{"compound": "α-Al2O3", "space_group": "R-3c", "system": "In on Al's site, charge -1, spin 1/2, about C3 symmetry, nucleus: In with 6 O at 2.10 to 2.34 Å, part of the defect and with the most spin", "method": "r²SCAN on HSE06 geometries", "remark": "this charge is never the stable one", "e²Qq/h of ¹¹⁵In [MHz]": 148, "atomic spin population (Voronoi partitioning) [electrons]": 0.395}
{"compound": "bixbyite In2O3", "system": "vacancy–F complex (Va_In–F_O), charge -1, spin 1/2, on the In site with 6 O at a mean 2.19 Å, about C1 symmetry, nucleus: In with 6 O at 2.08 to 2.22 Å, 2.17 Å from the atom with the most spin", "method": "DD-PBE0 on HSE06 geometries", "remark": "this charge is never the stable one", "e²Qq/h of ¹¹⁵In [MHz]": -177, "atomic spin population (Voronoi partitioning) [electrons]": -0.008}
{"compound": "monoclinic ZnGaInO4", "space_group": "P2/m", "system": "Cr replacing Ga (Cr_Ga), Ga and Zn ordered in rows, charge +2, spin 1/2, about Cs symmetry, nucleus: In with 6 O at 2.14 to 2.40 Å, 3.61 Å from the atom with the most spin", "method": "HSE06", "e²Qq/h of ¹¹⁵In [MHz]": 253, "EFG asymmetry parameter η": 0.44, "atomic spin population (Voronoi partitioning) [electrons]": 0.000, "net s-electron spin within the atom's projector augmented-wave sphere [electrons]": 0.001}